MgCd4Se5 (I-4m2) was studied in r2SCAN, where its elastic modulus C$_{13}$ equals 45.73 GPa, its elastic modulus C$_{33}$ equals 62.45 GPa, its elastic modulus C$_{44}$ equals 23.28 GPa, its isotropic Poisson ratio (VRH) equals 0.361, its longitudinal sound speed in the polycrystalline material equals 3.780 km s⁻¹ and its aggregate shear-wave velocity V$_S$ equals 1.761 km s⁻¹.
Within PBEsol, PdAuSb$_2$ (P$\bar{3}$m1, no. 164) is found to have an elastic modulus C$_{13}$ of 75.15 GPa, an elastic modulus C$_{33}$ of 188.1 GPa, an elastic modulus C$_{44}$ of 18.42 GPa, a direction-averaged ω$_p$ of 6.402 eV, a ħω_p,ab of 6.693 eV and a c-axis Drude plasma frequency of 5.775 eV.
Within PBEsol, AgGaGeS4 (I-4) is found to have an elastic modulus C$_{13}$ of 34.96 GPa, an elastic modulus C$_{33}$ of 57.65 GPa, an elastic modulus C$_{44}$ of 28.92 GPa, an isotropic Poisson ratio (VRH) of 0.283, a longitudinal sound speed in the polycrystalline material of 3.991 km s⁻¹ and an aggregate shear-wave velocity V$_S$ of 2.196 km s⁻¹.
Within HISS, ScPt$_2$Zn (I4/mmm, no. 139) is found to have an elastic modulus C$_{13}$ of 137.2 GPa, an elastic modulus C$_{33}$ of 257.4 GPa, an elastic modulus C$_{44}$ of 95.75 GPa, an isotropic Poisson ratio (VRH) of 0.304, a longitudinal sound speed in the polycrystalline material of 4.590 km s⁻¹ and an aggregate shear-wave velocity V$_S$ of 2.437 km s⁻¹.
Pb$_2$SnI$_6$ (R$\bar{3}$m, no. 166) was studied in rVV10, where its elastic modulus C$_{13}$ equals 12.36 GPa, its elastic modulus C$_{33}$ equals 23.96 GPa, its elastic modulus C$_{44}$ equals 8.20 GPa and its isotropic Poisson ratio (VRH) equals 0.309.
AuRhS$_2$ (R$\bar{3}$m, no. 166) was studied in PBEsol, where its elastic modulus C$_{13}$ equals 104.4 GPa, its elastic modulus C$_{33}$ equals 335.3 GPa, its elastic modulus C$_{44}$ equals 20.41 GPa, its isotropic Poisson ratio (VRH) equals 0.369, its longitudinal sound speed in the polycrystalline material equals 4.536 km s⁻¹ and its aggregate shear-wave velocity V$_S$ equals 2.067 km s⁻¹.
RbCs$_2$NbO$_4$ (I$\bar{4}$2m, no. 121) was studied in PBEsol, where its elastic modulus C$_{13}$ equals 25.48 GPa, its elastic modulus C$_{33}$ equals 46.02 GPa, its elastic modulus C$_{44}$ equals 6.03 GPa, its isotropic Poisson ratio (VRH) equals 0.390, its longitudinal sound speed in the polycrystalline material equals 3.058 km s⁻¹ and its aggregate shear-wave velocity V$_S$ equals 1.298 km s⁻¹.
Li$_4$HfS$_4$ (I$\bar{4}$2m, no. 121) was studied in optB88-vdW, where its elastic modulus C$_{13}$ equals 17.74 GPa, its elastic modulus C$_{33}$ equals 29.40 GPa, its elastic modulus C$_{44}$ equals 11.93 GPa, its isotropic Poisson ratio (VRH) equals 0.275, its longitudinal sound speed in the polycrystalline material equals 3.962 km s⁻¹ and its aggregate shear-wave velocity V$_S$ equals 2.208 km s⁻¹.
TeAsI (P6$_3$mc, no. 186) was studied in LDA, where its elastic modulus C$_{13}$ equals 15.26 GPa, its elastic modulus C$_{33}$ equals 37.66 GPa, its elastic modulus C$_{44}$ equals 14.20 GPa and its isotropic Poisson ratio (VRH) equals 0.251.
Within PBEsol, K$_2$MgSnTe$_4$ (I$\bar{4}$2m, no. 121) is found to have an elastic modulus C$_{13}$ of 8.90 GPa, an elastic modulus C$_{33}$ of 50.75 GPa, an elastic modulus C$_{44}$ of 9.87 GPa, an isotropic Poisson ratio (VRH) of 0.252, a longitudinal sound speed in the polycrystalline material of 2.729 km s⁻¹ and an aggregate shear-wave velocity V$_S$ of 1.570 km s⁻¹.
Within PBEsol, NiAs-type IrSb is found to have an elastic modulus C$_{13}$ of 118.2 GPa, an elastic modulus C$_{33}$ of 356.6 GPa, an elastic modulus C$_{44}$ of 77.08 GPa, an isotropic Poisson ratio (VRH) of 0.338, a longitudinal sound speed in the polycrystalline material of 4.465 km s⁻¹ and an aggregate shear-wave velocity V$_S$ of 2.209 km s⁻¹.
ZrVSe$_2$Te$_2$ (P3m1, no. 156) was studied in rVV10, where its elastic modulus C$_{13}$ equals 16.17 GPa, its elastic modulus C$_{33}$ equals 42.95 GPa, its elastic modulus C$_{44}$ equals 13.34 GPa, its largest local spin magnetic moment μ$_{spin}$ equals 1.363 μ_B and its isotropic Poisson ratio (VRH) equals 0.298.
Within PBEsol, Mg3Cd2HgSe6 (P3m1) is found to have an elastic modulus C$_{13}$ of 35.96 GPa, an elastic modulus C$_{33}$ of 74.94 GPa, an elastic modulus C$_{44}$ of 12.65 GPa, an isotropic Poisson ratio (VRH) of 0.368, a longitudinal sound speed in the polycrystalline material of 3.736 km s⁻¹ and an aggregate shear-wave velocity V$_S$ of 1.709 km s⁻¹.
Cs2K2ZnSb2 (R-3m) was studied in LDA, where its elastic modulus C$_{13}$ equals 6.22 GPa, its elastic modulus C$_{33}$ equals 38.07 GPa, its elastic modulus C$_{44}$ equals 4.61 GPa, its isotropic Poisson ratio (VRH) equals 0.299, its longitudinal sound speed in the polycrystalline material equals 2.636 km s⁻¹ and its aggregate shear-wave velocity V$_S$ equals 1.412 km s⁻¹.
Within PBEsol, RbLi2As (R-3m) is found to have an elastic modulus C$_{13}$ of 0.42 GPa, an elastic modulus C$_{33}$ of 35.35 GPa, an elastic modulus C$_{44}$ of 5.27 GPa and an isotropic Poisson ratio (VRH) of 0.216.
Within PBEsol, ordered BeHg$_{0.5}$Zn$_{0.5}$Te$_2$ (P3m1, no. 156) is found to have an elastic modulus C$_{13}$ of 29.25 GPa, an elastic modulus C$_{33}$ of 117.0 GPa, an elastic modulus C$_{44}$ of 19.50 GPa, an isotropic Poisson ratio (VRH) of 0.294, a longitudinal sound speed in the polycrystalline material of 3.654 km s⁻¹ and an aggregate shear-wave velocity V$_S$ of 1.973 km s⁻¹.
Zn$_6$SSe$_2$Te$_3$ (P3m1, no. 156) was studied in PBEsol, where its elastic modulus C$_{13}$ equals 33.36 GPa, its elastic modulus C$_{33}$ equals 113.3 GPa, its elastic modulus C$_{44}$ equals 21.24 GPa, its isotropic Poisson ratio (VRH) equals 0.305, its longitudinal sound speed in the polycrystalline material equals 4.099 km s⁻¹ and its aggregate shear-wave velocity V$_S$ equals 2.171 km s⁻¹.
TiNbZn$_2$ (P4/mmm, no. 123) was studied in PBEsol, where its elastic modulus C$_{13}$ equals 116.1 GPa, its elastic modulus C$_{33}$ equals 199.1 GPa, its elastic modulus C$_{44}$ equals 121.2 GPa, its isotropic Poisson ratio (VRH) equals 0.308, its longitudinal sound speed in the polycrystalline material equals 5.502 km s⁻¹ and its aggregate shear-wave velocity V$_S$ equals 2.896 km s⁻¹.
MgTiIrPt (I$\bar{4}$m2, no. 119) was studied in PBEsol, where its elastic modulus C$_{13}$ equals 155.3 GPa, its elastic modulus C$_{33}$ equals 281.7 GPa, its elastic modulus C$_{44}$ equals 109.0 GPa, its direction-averaged ω$_p$ equals 4.634 eV, its ħω_p,ab equals 1.569 eV and its c-axis Drude plasma frequency equals 7.714 eV.
Cs$_2$GeCl$_2$I$_2$ (I4/mmm, no. 139) was studied in PBEsol, where its elastic modulus C$_{13}$ equals 5.11 GPa, its elastic modulus C$_{33}$ equals 28.49 GPa, its elastic modulus C$_{44}$ equals 1.94 GPa and its isotropic Poisson ratio (VRH) equals 0.328.
ordered In$_{0.8}$Al$_{0.2}$P (I$\bar{4}$m2, no. 119) was studied in PBEsol, where its elastic modulus C$_{13}$ equals 55.41 GPa, its elastic modulus C$_{33}$ equals 99.00 GPa, its elastic modulus C$_{44}$ equals 45.81 GPa, its isotropic Poisson ratio (VRH) equals 0.289, its calculated Vickers hardness (empirical relation) equals 5.230 GPa and its longitudinal sound speed in the polycrystalline material equals 5.163 km s⁻¹.
Within PBEsol, K$_2$HgSiSe$_4$ (I$\bar{4}$2m, no. 121) is found to have an elastic modulus C$_{13}$ of 9.95 GPa, an elastic modulus C$_{33}$ of 71.93 GPa, an elastic modulus C$_{44}$ of 7.26 GPa, an isotropic Poisson ratio (VRH) of 0.295, a longitudinal sound speed in the polycrystalline material of 2.827 km s⁻¹ and an aggregate shear-wave velocity V$_S$ of 1.524 km s⁻¹.
CsIrSe$_2$ (P6$_3$/mmc, no. 194) was studied in optB88-vdW, where its elastic modulus C$_{13}$ equals 34.65 GPa, its elastic modulus C$_{33}$ equals 76.93 GPa, its elastic modulus C$_{44}$ equals 28.77 GPa, its isotropic Poisson ratio (VRH) equals 0.272, its longitudinal sound speed in the polycrystalline material equals 3.631 km s⁻¹ and its aggregate shear-wave velocity V$_S$ equals 2.032 km s⁻¹.
Within HSE06, ZrIn$_2$Si (I4/mmm, no. 139) is found to have an elastic modulus C$_{13}$ of 47.75 GPa, an elastic modulus C$_{33}$ of 153.4 GPa, an elastic modulus C$_{44}$ of 34.93 GPa, an isotropic Poisson ratio (VRH) of 0.298, a longitudinal sound speed in the polycrystalline material of 4.658 km s⁻¹ and an aggregate shear-wave velocity V$_S$ of 2.497 km s⁻¹.